DFT results

InGaZnO4 (amorphous, quench rate = 270 K/ps), O atom (bonded to 2 Ga and 1 Zn at 1.83 to 1.97 Å), quenched structure 7, no defects / LAK on r2SCAN geometries (remark: such values missed their lab check; a learned potential made the glass) / ¹⁷O quadrupolar coupling constant C_Q: 4.30 MHz
CuAu-I ordered InGaAs2 (space group No. 115), Vac_Ga, chemically ordered alloy, most stable configuration at every charge state / DD-r2SCAN (remark: not checked against measurements) / (2−/3−) triple acceptor level above the valence band: 0.54 eV / d(ET − EV)/dp, -2/-3 level: -2 meV/GPa / d[EC − ε(-2/-3)]/dP: 102 meV/GPa